Computed values

a-InGaZnO4 (cooling rate 270 K/ps), O atom (bonded to 1 In, 2 Ga and 1 Zn; 2.87 Å from the defect) at an O vacancy holding two H (charge +2; as one H on metal and a hydroxyl; the missing O was bonded to 1 In, 1 Ga and 2 Zn; nearest metals Ga at 1.8 Å, In at 2.1 Å, Zn at 2.4 Å, Zn at 2.5 Å and In at 3.5 Å) | HSE06 on r²SCAN geometries (remark: such values missed their lab check; a learned potential made the glass) | quadrupole coupling C_Q of ¹⁷O: -1.71 MHz